Simulation summary

Calculations on Zn2HgSe2Te (Cm) with QSGW yield a computed band gap of 1.79 eV.